Calculated properties

Compound	Symmetry	Case	Method	Remark	Work function [eV]
titanium aluminum carbide (Ti₆Al₂C)	-	(111)-oriented film, roughly 14 angstroms thick, using the ordered phase's crystallographic axes	SOGGA	-	4.32
tetragonal IrNi₄ intermetallic	I4/m	(101) surface plane, 9.0 Å thick film	DFT (PBEsol)	-	4.92
BaCuSn	C2/m	(110) surface, 16.6 Å film	HSE06 hybrid DFT	-	2.54
rhombohedral La₂Pd₆Al intermetallic	R3̄m	(0001) surface plane, 17.4 Å thick film	DFT (PBEsol)	-	4.37
rhombohedral Ni₃Cu intermetallic	R3̄m	(112̄0) surface plane, 3.7 Å thick film	PBEsol+SOC	-	4.56
cubic VCr intermetallic	Fd3̄m	(111) surface plane, 6.6 Å thick film	DFT-LDA	-	4.27
rhombohedral BaRhCu₂ intermetallic	R3m	(112̄0) surface plane, 6.4 Å thick film	HSE06 hybrid DFT	-	2.94
NiCu2Al	I-4m2	(100) surface, 5.4 Å film	MS-PBEl	-	4.46
iridium silicide (Ir₃Si)	-	(101)-oriented film, ~11 Å thick	HSE06 hybrid DFT	-	5.07
MgTaRuIr	F-43m	(110) surface, 6.6 Å film	HLE16	doubtful	4.59
Mo3Ru2Ni	P-6m2	(11-20) surface, 5.4 Å film	HSE06 hybrid DFT	-	4.36
tetragonal strontium bismuth oxide (Sr₄Bi₂O)	I4mm	(100) surface plane, 7.5 Å thick film	DFT (PBEsol)	-	3.12
monoclinic Sc₃Ag₂Ga₄ intermetallic	C2/m	(001) surface plane, 14.5 Å thick film	r2SCAN meta-GGA	-	4.11
SrCa2Al	P4/mmm	(110) surface, 10.7 Å film	DFT-LDA	-	1.98
monoclinic La₃PtCu intermetallic	C2/m	(010) surface plane, 8.1 Å thick film	SG4	-	2.81
tetragonal MnFeAl₄ intermetallic	P4/mmm	(101) surface plane, 5.6 Å thick film	HSE06 hybrid DFT	doubtful	4.26